r²SCAN gives YNb3Se6 (P6_3/mcm, No. 193) an electrons per atom (filled shells, Y 4d) of 1.8, an electrons per atom (filled shells, Nb 4d) of 4.2, a band centre from the valence band top (filled shells, Nb 4d) of -2.96 eV, an electrons per atom (filled shells, Se 4p) of 4.4 and a band centre from the valence band top (filled shells, Se 4p) of -4.02 eV.
r²SCAN predicts that Pt2CuAg (R3m, No. 160) has an electrons per atom (filled shells, Pt 5d) of 9.1, a band centre from the Fermi level (filled shells, Pt 5d) of -3.15 eV, an electrons per atom (filled shells, Cu 3d) of 9.8, a band centre from the Fermi level (filled shells, Cu 3d) of -2.22 eV, an electrons per atom (filled shells, Ag 4d) of 9.9 and a band centre from the Fermi level (filled shells, Ag 4d) of -4.62 eV.
r²SCAN predicts that VNiP (P-62m) has an electrons per atom (filled shells, V 3d) of 4.1, a band centre from the Fermi level (filled shells, V 3d) of -2.25 eV, an electrons per atom (filled shells, Ni 3d) of 8.8, a band centre from the Fermi level (filled shells, Ni 3d) of -2.88 eV, an electrons per atom (filled shells, P 3p) of 3.9 and a band centre from the Fermi level (filled shells, P 3p) of -5.56 eV.
r²SCAN predicts that ScNi15Ge4 (P4/mmm, No. 123) has an electrons per atom (filled shells, Sc 3d) of 2.1, a band centre from the Fermi level (filled shells, Sc 3d) of -2.60 eV, an electrons per atom (filled shells, Ni 3d) of 8.9, a band centre from the Fermi level (filled shells, Ni 3d) of -1.96 eV, an electrons per atom (filled shells, Ge 4s) of 1.5 and a band centre from the Fermi level (filled shells, Ge 4s) of -9.82 eV.
r²SCAN gives NiRh2In3 (P-3m1, No. 164) an electrons per atom (filled shells, In 5p) of 2.1 and a band centre from the Fermi level (filled shells, In 5p) of -4.16 eV.
r²SCAN predicts that Hf6C2ON3 (C2/m) has an electrons per atom (filled shells, Hf 5d) of 2.5, a band centre from the Fermi level (filled shells, Hf 5d) of -4.48 eV, an electrons per atom (filled shells, C 2p) of 3.4, a band centre from the Fermi level (filled shells, C 2p) of -4.27 eV, an electrons per atom (filled shells, O 2p) of 4.9 and a band centre from the Fermi level (filled shells, O 2p) of -7.11 eV.
r²SCAN gives SrYIn4O8 (R3m, No. 160) an electrons per atom (filled shells, Y 4d) of 1.1, a band centre from the Fermi level (filled shells, Y 4d) of -5.53 eV, an electrons per atom (filled shells, In 5s) of 0.7, a band centre from the Fermi level (filled shells, In 5s) of -6.81 eV, an electrons per atom (filled shells, In 5p) of 0.7 and a band centre from the Fermi level (filled shells, In 5p) of -5.51 eV.
r2SCAN+rVV10 predicts that CeOBr2 (P2_1/m, No. 11) has an electrons per atom (filled shells, Ce 5d) of 1.5, a band centre from the valence band top (filled shells, Ce 5d) of -2.79 eV, an electrons per atom (filled shells, Ce 4f) of 0.9, a band centre from the valence band top (filled shells, Ce 4f) of -1.40 eV, an electrons per atom (filled shells, O 2p) of 4.5 and a band centre from the valence band top (filled shells, O 2p) of -2.70 eV.
r²SCAN gives Pt9Ga2Sn (P4/mmm, No. 123) an electrons per atom (filled shells, Sn 5s) of 1.5, a band centre from the Fermi level (filled shells, Sn 5s) of -7.88 eV, an electrons per atom (filled shells, Sn 5p) of 2.5 and a band centre from the Fermi level (filled shells, Sn 5p) of -5.28 eV.
r²SCAN gives CrPd14Ge (P4/mmm, No. 123) an electrons per atom (filled shells, Cr 3d) of 4.8, a band centre from the Fermi level (filled shells, Cr 3d) of -1.85 eV, an electrons per atom (filled shells, Pd 4d) of 9.3, a band centre from the Fermi level (filled shells, Pd 4d) of -2.63 eV, an electrons per atom (filled shells, Ge 4s) of 1.4 and a band centre from the Fermi level (filled shells, Ge 4s) of -9.10 eV.
r²SCAN predicts that Pd6Pt2Sn (C2/m) has an electrons per atom (filled shells, Pd 4d) of 9.3, a band centre from the Fermi level (filled shells, Pd 4d) of -2.62 eV, an electrons per atom (filled shells, Pt 5d) of 9.0, a band centre from the Fermi level (filled shells, Pt 5d) of -3.02 eV, an electrons per atom (filled shells, Sn 5s) of 1.3 and a band centre from the Fermi level (filled shells, Sn 5s) of -8.47 eV.
r²SCAN gives Au3InGa2 (P2_1/m, No. 11) an electrons per atom (filled shells, Au 5d) of 9.6, a band centre from the Fermi level (filled shells, Au 5d) of -5.11 eV, an electrons per atom (filled shells, In 5s) of 1.3, a band centre from the Fermi level (filled shells, In 5s) of -5.40 eV, an electrons per atom (filled shells, In 5p) of 1.9 and a band centre from the Fermi level (filled shells, In 5p) of -3.89 eV.
r2SCAN+rVV10 gives Sr3Pd2Bi3 (Cmcm, No. 63) an electrons per atom (filled shells, Pd 4d) of 9.5, a band centre from the Fermi level (filled shells, Pd 4d) of -2.70 eV, an electrons per atom (filled shells, Bi 6s) of 1.8, a band centre from the Fermi level (filled shells, Bi 6s) of -10.93 eV, an electrons per atom (filled shells, Bi 6p) of 4.1 and a band centre from the Fermi level (filled shells, Bi 6p) of -2.44 eV.
r²SCAN gives NdCuAl3 (I4mm, No. 107) an electrons per atom (filled shells, Nd 5d) of 2.4, a band centre from the Fermi level (filled shells, Nd 5d) of -2.05 eV, an electrons per atom (filled shells, Cu 3d) of 9.7, a band centre from the Fermi level (filled shells, Cu 3d) of -3.73 eV, an electrons per atom (filled shells, Al 3p) of 2.2 and a band centre from the Fermi level (filled shells, Al 3p) of -2.99 eV.
r2SCAN+U predicts that Ba2YMn2F11 (P3_2, No. 145) has an electrons per atom (filled shells, Ba 5p) of 5.9, a band centre from the valence band top (filled shells, Ba 5p) of -11.21 eV, an electrons per atom (filled shells, Y 4d) of 1.0, a band centre from the valence band top (filled shells, Y 4d) of -5.12 eV, an electrons per atom (filled shells, Mn 3d) of 5.1 and a band centre from the valence band top (filled shells, Mn 3d) of -2.16 eV.
r²SCAN predicts that TiRu3Ga2 (P4/mmm, No. 123) has an electrons per atom (filled shells, Ga 4p) of 2.1 and a band centre from the Fermi level (filled shells, Ga 4p) of -3.78 eV.
r²SCAN gives Ba2InSn (P2_1/m, No. 11) an electrons per atom (filled shells, Sn 5s) of 1.6, a band centre from the valence band top (filled shells, Sn 5s) of -6.64 eV, an electrons per atom (filled shells, Sn 5p) of 3.7 and a band centre from the valence band top (filled shells, Sn 5p) of -1.26 eV.
r2SCAN+rVV10 gives Ba2Ag3Te4 (Cmce, No. 64) an electrons per atom (filled shells, Te 5p) of 5.0 and a band centre from the Fermi level (filled shells, Te 5p) of -2.81 eV.
r²SCAN gives ZnGaAl (C2/m, No. 12) an electrons per atom (filled shells, Al 3p) of 2.3 and a band centre from the Fermi level (filled shells, Al 3p) of -4.84 eV.
r2SCAN+rVV10 predicts that Ba3Pt2Sb4 (C2/m, No. 12) has an electrons per atom (filled shells, Ba 5p) of 6.0, a band centre from the Fermi level (filled shells, Ba 5p) of -13.88 eV, an electrons per atom (filled shells, Pt 5d) of 9.2, a band centre from the Fermi level (filled shells, Pt 5d) of -3.34 eV, an electrons per atom (filled shells, Sb 5s) of 1.8 and a band centre from the Fermi level (filled shells, Sb 5s) of -9.56 eV.
r²SCAN predicts that La3Ge5 (Cmcm, No. 63) has an electrons per atom (filled shells, Ge 4p) of 2.6 and a band centre from the Fermi level (filled shells, Ge 4p) of -3.07 eV.
r²SCAN gives La2Au4Zn3Al (P-4m2, No. 115) an electrons per atom (filled shells, La 5d) of 2.3, a band centre from the Fermi level (filled shells, La 5d) of -2.39 eV, an electrons per atom (filled shells, La 4f) of 0.2, a band centre from the Fermi level (filled shells, La 4f) of -1.84 eV, an electrons per atom (filled shells, Au 5d) of 9.7 and a band centre from the Fermi level (filled shells, Au 5d) of -5.01 eV.
r²SCAN predicts that TlY(SeO4)2 (P-3m1, No. 164) has an electrons per atom (filled shells, Se 4p) of 1.4, a band centre from the valence band top (filled shells, Se 4p) of -5.17 eV, an electrons per atom (filled shells, O 2p) of 4.9 and a band centre from the valence band top (filled shells, O 2p) of -1.96 eV.
r²SCAN gives Pt2GaSi (Pmmn, No. 59) an electrons per atom (filled shells, Si 3p) of 2.6 and a band centre from the Fermi level (filled shells, Si 3p) of -4.83 eV.
r2SCAN+rVV10 predicts that Li2Pb2US6 (C2/m, No. 12) has an electrons per atom (filled shells, S 3p) of 4.6 and a band centre from the valence band top (filled shells, S 3p) of -1.84 eV.
r²SCAN predicts that Y3Mn2Fe7 (R-3m, No. 166) has an electrons per atom (filled shells, Y 4d) of 2.4, a band centre from the Fermi level (filled shells, Y 4d) of -1.85 eV, an electrons per atom (filled shells, Mn 3d) of 5.7, a band centre from the Fermi level (filled shells, Mn 3d) of -2.24 eV, an electrons per atom (filled shells, Fe 3d) of 6.7 and a band centre from the Fermi level (filled shells, Fe 3d) of -2.26 eV.
r2SCAN+rVV10 gives C4H4KN3O5 (P2_1/c, No. 14) an electrons per atom (filled shells, N 2p) of 3.3, a band centre from the valence band top (filled shells, N 2p) of -4.19 eV, an electrons per atom (filled shells, H 1s) of 0.4 and a band centre from the valence band top (filled shells, H 1s) of -7.05 eV.
r²SCAN gives NbVRhPt (Pmmm) an electrons per atom (filled shells, Pt 5d) of 8.8 and a band centre from the Fermi level (filled shells, Pt 5d) of -4.30 eV.
r2SCAN+U gives Cs2UF6 (Immm, No. 71) an electrons per atom (filled shells, Cs 5p) of 5.9, a band centre from the valence band top (filled shells, Cs 5p) of -7.74 eV, an electrons per atom (filled shells, U 6d) of 1.1, a band centre from the valence band top (filled shells, U 6d) of -5.42 eV, an electrons per atom (filled shells, U 5f) of 2.6 and a band centre from the valence band top (filled shells, U 5f) of -1.13 eV.
r²SCAN gives K4V2O7 (C2/m) an electrons per atom (filled shells, K 3p) of 6.0, a band centre from the valence band top (filled shells, K 3p) of -11.51 eV, an electrons per atom (filled shells, V 3d) of 3.0, a band centre from the valence band top (filled shells, V 3d) of -2.65 eV, an electrons per atom (filled shells, O 2p) of 4.9 and a band centre from the valence band top (filled shells, O 2p) of -1.60 eV.
r2SCAN+rVV10 predicts that Na4UZr3Te8 (R-3m, No. 166) has an electrons per atom (filled shells, U 6d) of 2.5, an electrons per atom (filled shells, U 5f) of 3.1, a band centre from the Fermi level (filled shells, U 5f) of -0.97 eV, an electrons per atom (filled shells, Zr 4d) of 2.9, a band centre from the Fermi level (filled shells, Zr 4d) of -2.84 eV and an electrons per atom (filled shells, Te 5s) of 1.7.
r²SCAN gives Ag6AuBi (P-6m2, No. 187) an electrons per atom (filled shells, Bi 6p) of 3.8 and a band centre from the Fermi level (filled shells, Bi 6p) of -3.53 eV.